Simulation summary

Formula	Symmetry	Case	Theory	Ir isomer shift relative to Ir metal [mm/s]
IrNb₆Ti₁₂	R3̄	193Ir Mössbauer spectrum	r²SCAN	2.00
IrO₄Ti	Cmmm	193Ir Mössbauer spectrum	r²SCAN	-0.90